DFT results

As in place of one N atom 4.3 Å below the TiN(100) surface
functional: RPBE on rescaled rev-vdW-DF2 geometries
remark: the same calculation in rev-vdW-DF2 missed its lab check on pure metals; run without spin, though it may be magnetic
substitution energy (As taken from gaseous AsH3 minus 3/2 H2, N returned to gaseous NH3 minus 3/2 H2): 4.45 eV

alpha-Al2O3, O-Ga pair (O_i–Ga_Al), net charge 0 e
functional: r2SCAN
remark: such values missed their lab check, which had only other elements
initial-state Al 2p binding-energy shift from the perfect crystal (mean over 2 atoms 2.1 Å from the defect's centre): 0.16 eV
initial-state Al 2p binding-energy shift from the perfect crystal (one atom 2.8 Å from the defect's centre): 0.03 eV
initial-state Al 2p binding-energy shift from the perfect crystal (one atom 4.8 Å from the defect's centre): -0.16 eV

In2O3(111) (bixbyite, Ia-3, clean surface), etch step HF(g) → F (on 2 In) + H (on 1 O) (HF splitting its H-F bond, starting over In and O), simulation cell of 1.78 nm²
functional: r2SCAN+rVV10
remark: not checked against measurements
reaction energy (from the separated reactants to the product): -2.16 eV

water-solvated cation C3H8NO2S⁺, singlet, protonated at amine N, carboxyl O and thiol S; ligand, in any protonation state: L-cysteinate
functional: ωB97M-V/SMD//B3LYP-D4 with no outer waters
intrinsic atomic orbital charge on the most negative donor atom: -0.57 e
intrinsic atomic orbital charge on the most positive H: 0.442 e

a-SiO2 with a surface OH coverage of 4.1 per nm², reaction O-H* + Ru(EtCp)(dmpd) → O-Ru(EtCp)* + Hdmpd (Ru(EtCp)(dmpd) = (2,4-dimethylpentadienyl)(ethylcyclopentadienyl)ruthenium) at a full inhibitor layer of acetic acid (bound by AcOH + OH* → C2H3O2* + H2O; 3.4 per nm²), less one molecule per cell,, A = 1.45 nm² per cell
functional: HSE06-D3(BJ)//r2SCAN+rVV10
remark: not checked against measurements; one patch of a glass that a learned potential made; the slab has a lower form
transition-state energy (relative to the separated reactants): 0.74 eV
activation barrier (from the adsorbed state): 1.60 eV
shift of the transition-state energy by the inhibitor (inhibited less uninhibited surface, each at its best site): 1.30 eV
reaction energy (from the separated reactants to the adsorbed products): -0.26 eV
reaction energy (from the separated reactants to the separated products): 1.03 eV

shorted FeCAP made of (001)-oriented Pca21 HfO2 and Al(111) electrodes, tFE = 8 cation layers, Al (fcc) strained to the FE, abrupt interfaces, single domain, P referenced to Fm-3m fluorite
functional: RPBE on r2SCAN+rVV10 geometries
remark: the same calculation in r2SCAN+rVV10 missed its lab check; the electrode is strained by up to 7.3%; includes any change in the interface's bonding
change in the electron barrier on polarization switching (pointing away from the electrode minus toward it): -0.04 eV

NbCl5/c-TaN(100), clean surface, distorted, not dissociated, surface concentration 0.65E14 cm-2
functional: rev-vdW-DF2
remark: the same calculation in r2SCAN+rVV10 missed its lab check; distant slab atoms move, so it may depend on the cell's size; the thin slab distorts; the surface is metastable, as it has a lower form
adsorption energy (negative if bound): -5.75 eV

Al [Fm-3m], Cu-F complex (substitutional Cu and off-center substitutional F on two Al sites), periodic simulation cell of 108 sites
functional: RPBE on rescaled r2SCAN geometries
remark: not checked against measurements; takes r2SCAN's k-mesh correction, which is too large for this functional; may include binding to the vacancy beside F; may not be converged with the k-mesh; only an order of magnitude, with no vibrational entropy
log10 of the equilibrium pairing constant (the pairs' concentration over the product of the lone atoms', all per host atom, in dilute solution at 100 °C): 2.5
log10 of the equilibrium pairing constant (the pairs' concentration over the product of the lone atoms', all per host atom, in dilute solution at 400 °C): 2.0

gas-phase reaction VOBr3 → VOBr2 + Br
functional: a collision-limit estimate on CCSD(T)//PBE0-D3(BJ)
remark: not checked against measurements
log10 of an upper bound on the high-pressure rate constant in s⁻¹ (200 °C): -11.4
log10 of an upper bound on the high-pressure rate constant in s⁻¹ (300 °C): -6.4
log10 of an upper bound on the high-pressure rate constant in s⁻¹ (400 °C): -2.9

amorphous InGaZnO4 (cooled at 3 K/ps), O atom (neighbours In at 2.02 Å (which has 5 O), In at 2.05 Å (5 O), In at 2.17 Å (5 O); 2.24 Å from the defect) at an O vacancy (charge +2; the missing O was bonded to 3 In; nearest metals In at 2.3 Å, In at 2.6 Å, In at 2.7 Å, Ga at 2.8 Å and Ga at 3.1 Å), 1 eV broadening, energy scale calibrated to ZnO's measured peak
functional: r2SCAN with half a core hole
remark: not checked against measurements; a learned potential made the glass
peak cross-section of the O K-edge absorption (1st of 3 peaks): 0.87 Mb
peak cross-section of the O K-edge absorption (2nd of 3 peaks): 0.88 Mb
peak cross-section of the O K-edge absorption (3rd of 3 peaks): 0.87 Mb

CH3N(C)CH3 adsorbate on the Al/Co-terminated CoAl(110) facet
functional: rev-vdW-DF2
shortest bond from adsorbate C to surface Co: 1.86 Å
shortest bond from adsorbate C to surface Al: 2.44 Å
longest C-N bond length within the adsorbate: 1.46 Å

non-crystalline In-Zn oxide of metal composition In:Zn = 1:3, O atom (bonded to 1 In and 3 Zn; 3.28 Å from the defect) at an O vacancy (charge 0; the missing O was bonded to 2 In and 2 Zn; nearest metals Zn at 1.6 Å, In at 2.0 Å, Zn at 2.2 Å, In at 2.6 Å and Zn at 2.7 Å)
functional: r2SCAN
remark: not checked against measurements; a learned potential made the glass; it may ionize in a larger cell; with the core hole its sign may differ
initial-state O 1s binding-energy shift (relative to its element's mean in the defect-free film): -0.36 eV
initial-state O 1s binding-energy shift (relative to the same atom without the defect): 0.17 eV

Si substituting for Cu at the (211) twin boundary in θ-CuAl2, substituting on the most compressed Cu site, one solute atom per 0.74 nm²
functional: r2SCAN
remark: not checked against measurements
segregation energy from a substitutional site in bulk CuAl2 (negative if bound): 0.07 eV

bare Ru(0001), bis(ethylcyclopentadienyl)ruthenium adsorbed on a full inhibitor layer of bis(dimethylamino)dimethylsilane (bound by SiMe2(NMe2)2 → SiC6H17N2* + ½ H2; 1.9 per nm²), less one molecule per cell,, 1.57 nm² cell
functional: transition-state theory on r2SCAN+rVV10
remark: not checked against measurements; with estimated vibrations
Arrhenius activation energy of molecular desorption (250 °C): 1.07 eV
log10 of the prefactor of molecular desorption in s⁻¹ (250 °C): 18.2
log10 of the rate constant of molecular desorption in s⁻¹ (150 °C): 5.5
log10 of the rate constant of molecular desorption in s⁻¹ (250 °C): 8.0
log10 of the rate constant of molecular desorption in s⁻¹ (350 °C): 9.6

16-formula-unit anatase TiO2 cell containing 1 Ba_Ti and 1 oxygen vacancy (V_O), lowest in energy of the arrangements tried, cell shape and volume relaxed, space group P1, parent anatase cell axes with a ≤ b
functional: PBEsol on r2SCAN+rVV10 geometries
remark: not checked against measurements; the anatase cell is partly reconstructed
mean Born effective charge of O along a: -3.16 e
mean Born effective charge of O along b: -2.98 e
mean Born effective charge of O along c: -2.74 e

(2×2) phase of fcc-site O on Ir(111) at 1/4 ML coverage, C atom (bonded to O and S, and to Ir of the surface) of intact adsorbed COS, at a coverage of 0.98/nm²
functional: PBEsol ΔSCF on r2SCAN+rVV10 geometries
remark: its lab check passed, but had no case like this; at best metastable, as a reacted form is lower
core-level C 1s binding energy (from the Fermi level, calibrated to one measured line): 285.69 eV